r2SCAN+rVV10 gives a surface Ti atom (bonded to 5 O, and to S of the adsorbate; 0.8 Å below the adsorbate-free surface's top heavy atom) beside intact adsorbed thiophene on bare anatase TiO2(101) (coverage 0.86 per nm²) a shortest bond length Ti-O of 1.81 Å, a longest bond length Ti-O of 2.04 Å and a bond length Ti-S (to the adsorbate) of 2.88 Å.